Calculated properties

When SiO2 (space group P41212) (α-cristobalite structure, in tension along [110], other stresses relaxed) is calculated with r2SCAN (remark: the structure may change to another form before the highest stress; past the first instability in r2SCAN), the distance between the Si-O neighbours that the load stretches most (at 15% tensile strain) is 1.616 Å, the distance between the Si-O neighbours that the load stretches most (at 15.3% tensile strain) is 1.617 Å, the distance between the Si-O neighbours that the load stretches most (at 15.6% tensile strain) is 1.617 Å, the distance between the Si-O neighbours that the load stretches most (at 16.2% tensile strain) is 1.618 Å, the distance between the Si-O neighbours that the load stretches most (at 17.5% tensile strain) is 1.620 Å and the distance between the Si-O neighbours that the load stretches most (at 20% tensile strain) is 1.627 Å.